Simulation summary

Ba₂Lu₂O₅ [P4/mmm] by HISS+SOC -> elastic constant C33 143.2 GPa, elastic constant C44 42.99 GPa, Poisson's ratio (Hill average) 0.380
CaMgCo₂Si₂ [P3̄m1], pressure: 9 GPa by PET-OMat-S (machine-learned potential) -> volume 14.8 Å³/atom
NaBiHf2O6 [C2/m] by r²SCAN (remark: doubtful) -> hole mass (harmonic mean over directions) 2.341 m_e
LaSb [P4/mmm] by HSE12 (remark: doubtful) -> density of states within about 0.2 eV of the Fermi level 0.195 states/eV per atom, mean Fermi velocity 7.519 10⁵ m/s
ordered Hf₀.₅Ti₀.₅ZrO [P1], pressure: 1.5 GPa by MACE-MPA-0 (machine-learned potential) -> volume 14.9 Å³/atom
Ga₂Al₅As₄Bi₃ [R3m] by PET-OMAD-S (machine-learned potential) -> shear modulus (Hill average) 24.69 GPa, Young's modulus (Hill average) 63.93 GPa, elastic constant C11 85.95 GPa, elastic constant C12 34.44 GPa, elastic constant C13 31.50 GPa, elastic constant C33 101.0 GPa
Pd8Al [I4/mmm] by BLYP (remark: doubtful: it includes the strain energy of another functional's geometry) -> formation energy -0.23 eV/atom
Mn₅Co₆Ge [Immm] by PBEsol -> longest distance from Co to its first shell of neighbours 2.455 Å